Simulation summary

SnGeSe2 in No. 26, under uniaxial strain of -4.5% in the [100] direction; LDA; atomic volume: 23.2 Å³/atom
WMo2N3 in No. 164, +1.6% (0001) biaxial strain; GGA-PBEsol; a-axis length: 2.878 Å; unit cell dimension c: 16.88 Å; ρ: 11.46 g/cm3; mean nearest-neighbor separation: 2.171 Å; smallest first-neighbour distance of molybdenum: 2.165 Å; longest Mo–neighbour distance in the first coordination sphere: 2.193 Å